Calculated properties

PBE gives trigonal GaAlNAs (space group P3m1) a V/N of 16.6 A^3/atom.
PBE predicts that rhombohedral AlGaN2 (space group R-3m) (in the ScGaN2 lattice) has a softest optical mode frequency at q = 0 (negative if unstable) of -85.19 cm^-1.
MACE-MPA-0 (machine-learned potential) predicts that orthorhombic Ni5Au7AgSb3 (space group Amm2) (remark: without LO-TO splitting) has a highest optical phonon frequency at Γ of 191 cm^-1.
r2SCAN predicts that monoclinic Rb2VMo3O12 (space group C2) has a highest spin magnetic moment among all atomic sites of 0.920 μB.
GFN1-xTB (tight binding) predicts that monoclinic GeSi3 (space group P2/m) (uniaxial strain ε = +1% along [100]) has a V/N of 22.7 A^3/atom.
PBEsol predicts that TiNbCN (space group R3m) has a lattice parameter along the a axis of 3.060 Å, a lattice constant c of 15.11 Å, a ρ_calc of 6.781 g/cc and an average nearest-neighbor distance of 2.146 Å.
PBE predicts that tetragonal Mo2FeB2 (space group P4/mbm) (uniaxial strain ε = +1% along [100]) has an average DOS within approximately ±0.2 eV of the Fermi level of 0.533 states/eV per atom, a spin polarisation in the vicinity of the Fermi level of -27.46 % and a highest spin magnetic moment among all atomic sites of 1.686 μB.
PET-OMAD-S (machine-learned potential) gives trigonal InGaSb2 (space group P3m1) (at p = 3 GPa) a softest optical mode frequency at q = 0 (negative if unstable) of 28.72 cm^-1.
LDA gives tetragonal Ta2Ir (space group I4/mcm) (remark: doubtful: it includes the strain energy of another functional's geometry) a formation enthalpy of -0.35 eV/atom.
WC predicts that GaAlAs2 (space group P1) (P1 order) (remark: doubtful: it includes the strain energy of another functional's geometry) has a total-energy difference E − E(ordered Cm) of -0.068 meV per atom.
PBE predicts that orthorhombic ZrTiSi2 (space group Pmc21) (remark: doubtful: it includes the strain energy of another functional's geometry) has a formation enthalpy of -0.82 eV/atom.
PBE predicts that tetragonal Sr2BiNbO6 (space group P4/mmm) has a V/N of 15.6 A^3/atom.